Al(CH3)2Cl* dissociation to Al(CH3)2* + Cl* over Al-precovered, Al-terminated RuAl(100) (14.9 adatoms/nm²), in-plane cell area 1.07 nm² | RPBE//rev-vdW-DF2 (remark: the layer is metastable) | forward barrier E_a,fwd, referenced to the adsorbed reactant: 0.21 eV | apparent activation energy relative to the gas-phase reactant: -0.32 eV | TS energy shift, covered minus clean surface, gas-referenced: 0.09 eV
1.4×10²¹ cm⁻³ Be-doped InAlP2 (P-4m2 host, In-site dopant fraction 12.5%), ordered alloy, periodically repeated neutral dopants, lattice constants fixed at the undoped r2SCAN values, no SOC | HSE06 on r2SCAN geometries (remark: this method missed its lab check) | optical effective mass of the undoped host at the same hole concentration in the rigid-band approximation: 0.667 m₀ | bare plasma frequency ω_p of the pristine host under rigid-band p-type doping to the same carrier density: 1.68 eV
α-cristobalite SiO2(101) with a single-silanol density of 4.9 nm⁻², band of the Si-O stretch of OH bonded to Hf and Si (one mode per cell) at the reacting site after the step O-HfBr3* + H2S → O-HfBr2(SH)* + HBr (earlier: HfBr4 binds at O-H and loses Br as HBr), in-plane cell area of 1.6 nm² | r2SCAN+rVV10 (remark: such values missed their lab check in r2SCAN+rVV10; the product may have lower forms) | harmonic vibrational frequency: 820 cm⁻¹ | harmonic frequency with H replaced by D: 797 cm⁻¹
HCHO* → CH2* + O* on EtCp-precovered Rh(111) (1.9 EtCp/nm²), in-plane cell area 1.57 nm² | rev-vdW-DF2 | length of the breaking C-O bond in the transition state: 2.08 angstrom | magnitude of the imaginary vibrational wavenumber at the saddle point, slab kept rigid: 414 cm⁻¹ | net adsorbate charge at the transition state from Bader analysis: -0.77 e | ZPE(TS) − ZPE(reactant state): -0.06 eV
monoclinic ZrO2 (P21/c, monoclinic), Ag substituting for Zr, charge +2, spin 1/2, about C1 symmetry, nucleus: O with 1 Ag at 2.02 Å and 2 Zr at 2.18 to 2.26 Å, 2.63 Å from the atom with the most spin | r2SCAN on HSE06 geometries (remark: a lower, rearranged state exists; in a test radical the isotropic part was over 25% off the all-electron value) | ¹⁷O Fermi contact term: -10.3 MHz | ¹⁷O anisotropic hfi parameter (A∥ − a)/2: -9.97 MHz
amorphous In-Ga-Zn oxide (In:Ga:Zn = 2:3:1), O atom (bonded to 2 In and 1 Ga; 2.79 Å from the defect) at an O vacancy holding one H (charge -1; as H on metal; the missing O was bonded to 1 In, 1 Ga and 2 Zn; nearest metals Zn at 1.8 Å, Zn at 1.9 Å, Ga at 2.1 Å, In at 2.4 Å and In at 3.4 Å) | r2SCAN (remark: such values missed their lab check; a learned potential made the glass; metals trap two of the electrons, and in HSE06 such forms are almost never as stable as charge +1) | ¹⁷O quadrupole coupling constant (C_Q): 5.96 MHz | quadrupolar asymmetry parameter η_Q: 0.50
a-Al2O3/a-SiO2 interface with a nearby oxygen vacancy, 5.2 Å into the amorphous Al2O3 from interface 1, total charge 0, reaction: among the atoms of the O vacancy + H2, a step that breaks Al-O, Al-H, Al-H, Al-O, Al-H and Al-O and forms Al-O, Al-O, Al-O and Al-H | r2SCAN + transition-state theory with a kT/h prefactor (remark: one path at one site in one model; a more direct path may be much lower; more than one step, with one saddle converged; not checked against measurements) | log₁₀ of the forward reaction rate (s⁻¹) including zero-point energy at 125 °C: 1.7 | log₁₀ of the forward reaction rate (s⁻¹) including zero-point energy at 400 °C: 6.5
a-InZnO (In:Zn = 1:3), O atom (bonded to 1 In and 3 Zn at 1.97 to 2.24 Å), sample 6, generated by quenching, no defect introduced | r2SCAN with semicore states (remark: such values missed their lab check; a learned potential made the glass) | ¹⁷O quadrupole coupling constant (C_Q): -2.32 MHz
4H-SiC, complex of vanadium substituting for Si and a C interstitial, 4H polytype, charge +2, spin 1/2, on the quasi-cubic site of Si, about Cs symmetry, nucleus: V with 5 C at 1.78 to 2.13 Å and 3 Si at 2.47 to 2.56 Å, part of the defect and with the most spin | DD-PBE0 on HSE06 geometries | net unpaired spin inside the atomic Voronoi polyhedron: 0.366 electrons
amorphous In-Ga-Zn-O (In:Ga:Zn = 1:4:1), Zn atom (bonded to 4 O at 1.89 to 2.15 Å), sample 5, generated by quenching, no defect introduced | LAK on r2SCAN geometries (remark: such values missed their lab check; a learned potential made the glass) | electric quadrupole interaction constant C_Q(⁶⁷Zn): -30.0 MHz
GaAs(110) + 11.8 H/nm² (adsorbed on the bare surface), surface area of 1.35 nm² per cell | r2SCAN+rVV10 (remark: a rebuilt layer, which a real surface needn't reach) | no. of broken back bonds (whole cell): 2
Y2O3 in non-crystalline form, reaction Y-O + H2 → Y-H + H-O of one molecule with one Y-O bond, one 2.28 Å Y–O bond selected for low product energy, attacked Y with 6 O neighbours, leaving O with 4 Y neighbours at 89°, 100° and 134° to the bond | r2SCAN on r2SCAN+rVV10 geometries (remark: not checked against measurements; a learned potential made the glass; the search is unsure in glasses with a metal) | initial-state energy (molecule next to the bond) referenced to the free gas and the bare glass: 0.37 eV
gaseous RuH(hfac)(CO)2, name: dicarbonyl(hexafluoroacetylacetonato)hydridoruthenium | binary-encounter-Bethe (BEB) theory on Hartree-Fock orbitals with an ωB97M-V threshold (remark: not checked against measurements) | Maxwell-averaged electron ionisation rate coefficient ⟨σv⟩ at T_e = 2 eV: 2.4e-16 m³/s | Maxwell-averaged electron ionisation rate coefficient ⟨σv⟩ at T_e = 3 eV: 2.2e-15 m³/s | Maxwell-averaged electron ionisation rate coefficient ⟨σv⟩ at T_e = 5 eV: 1.7e-14 m³/s | Maxwell-averaged electron ionisation rate coefficient ⟨σv⟩ at T_e = 10 eV: 1.1e-13 m³/s
gaseous RhH(SH)Cl3 | ωB97M-V//ωB97X-D3(BJ) (remark: a species has a lower, rearranged form) | ground-state spin multiplicity: 3
amorphous In-Ga-Zn-O (In:Ga:Zn = 1:3:2), H atom (neighbours Ga at 1.60 Å (which has 3 O), In at 2.00 Å (4 O); nearest O at 2.51 and 2.65 Å) at an O vacancy holding one H (charge -1; as H on metal; the missing O was bonded to 2 In, 1 Ga and 1 Zn; nearest metals Ga at 2.1 Å, In at 2.2 Å, Zn at 2.2 Å, In at 2.4 Å and Zn at 3.2 Å) | r2SCAN (remark: such values missed their lab check, which had only other elements; a learned potential made the glass; it may ionize in a larger cell; metals trap two of the electrons, and in HSE06 such forms are almost never as stable as charge +1) | NQCC C_Q for ²H: 0.084 MHz | quadrupolar asymmetry parameter η_Q: 0.15
bare wurtzite ZnO(10-10), ligand transfer O* + WOF4 → O-WOF3* + F*, which hands F to a top Zn atom (originally bonded to 3 O), 1.34 nm² cell | r2SCAN+rVV10 | ZPE(TS) − ZPE(adsorbed state): -0.02 eV | zero-point correction to the apparent activation barrier, measured from the separated reactants: 0.00 eV | zero-point energy change upon adsorption prior to reaction: 0.02 eV | difference in zero-point vibrational energy between the product and the separated reactants: -0.01 eV
Si3N4, Si primary knock-on atom (PKA), β-Si3N4 type, single 106 eV recoil event from a site 4-fold coordinated by N, 182-atom simulation cell at 0 K, initial velocity tilted ≈3° from [0001] and 31° from head-on with a bonded atom, Si lying 2.9 Å along the initial line of flight and 0.1 Å off it | r2SCAN molecular dynamics | excess potential energy over the defect-free crystal at t = 412.98 fs: 33.12 eV
amorphous Al2O3 (bare surface), etch step ClF3(g) → ClF2 (on 1 Al and 1 O) + F (on 1 Al) (ClF3 breaking its Cl-F bond), simulation cell of 1.11 nm² | HSE06-D3(BJ)//r2SCAN+rVV10 (remark: not checked against measurements; one patch of a glass that a learned potential made) | adsorption energy of the pre-reaction complex (negative if exothermic): -0.93 eV
aqueous-phase Si–N bond cleavage by H2O in the silicon nitride model cluster SiF3-N(SiH3)2, associative reaction in pure water with 2 more waters included explicitly | ωB97M-V/SMD//B3LYP-D4 (remark: this method missed its lab check) | Gibbs free energy of the reactant complex relative to the separated reactants at 25 °C: 26.6 kJ/mol | relative Gibbs energy of TS1 (Si-O formation, 25 °C, separated reactants taken as zero): 29.2 kJ/mol | G_rel of the 1st intermediate (adduct, T = 25 °C, referenced to separated reactants): 7.4 kJ/mol | Gibbs free energy change ΔG on going from the separated reactants to the second TS (Si–O bond formation) at 25 °C: 39.8 kJ/mol | ΔG(IM2) relative to isolated reactants (adduct, T = 25 °C): 26.5 kJ/mol | relative Gibbs energy of TS3 (Si-O scission and H transfer, 25 °C, separated reactants = 0): 40.9 kJ/mol
Cl-covered buckled-dimer Si0.5Ge0.5(100)-p(2×2) (9.8 Cl per nm², starting from the bare surface), surface area of 1.23 nm² per cell | RPBE//r2SCAN+rVV10 (remark: a rebuilt layer, which a real surface needn't reach; one random arrangement of the alloy; r2SCAN+rVV10 missed its lab check on level shifts) | vacuum level offset between the modified and unmodified surfaces (modified minus unmodified), referenced to the bulk-like region of the slab: 0.39 eV
GaN, complex of B substituting for Ga and B substituting for Ga, charge +1, C1 symmetry, local vibrational mode: the 4th highest of 13 found about its light atoms | r2SCAN (remark: further local modes may be missing) | fraction of the mode's kinetic energy on the defect B atom that is farther from its nearest N: 0.47 | modal KE fraction (N neighbour, 1.60 Å from defect B): 0.10 | modal KE fraction (N neighbour, 1.66 Å from defect B): 0.07 | kinetic energy distribution (KED) fraction for the more strongly contributing of 2 N atoms located 1.65 Å from the defect B: 0.07 | kinetic energy distribution (KED) fraction for the more strongly contributing of 2 N atoms located 1.52 Å from the defect B: 0.06 | modal KE fraction (N neighbour, 1.53 Å from defect B): 0.05
fluorinated monoclinic HfO2(001), with 7.6 bridging F per nm², surface Hf atom (bonded to 4 O, 2 F and H, and to B of the adsorbate; 1.0 Å below the adsorbate-free surface's top heavy atom) beside reacted B2H6 (rearranged), coverage 0.95 per nm² | PBEsol ΔSCF on r2SCAN+rVV10 geometries (remark: its lab check passed, but had no case like this; one of several forms of this termination; the surface is metastable, as it has a lower form; other products may be lower; less sure for a transition metal in a compound) | Hf 4f7/2 core-level shift with respect to the substrate line: 0.46 eV
WSi2 (I4/mmm, tetragonal), interstitial P diffusion, P kick-out mechanism replacing Si, rate-limiting saddle for three-dimensional diffusion, P with 2 Si and 3 W neighbours | r2SCAN (remark: rough, from a coarse k-mesh) | relaxation volume ΔV_rel: 25.3 Å3
HfZrO4 (Pc, monoclinic), complex of N substituting for O and Y substituting for Hf, polar ortho. phase, Hf and Zr (001) planes stacked alternately, O site of coordination number 3, net charge 0, C1 defect symmetry | RPBE at r2SCAN's lattice | d(N–O) at the defect: 1.539 angstrom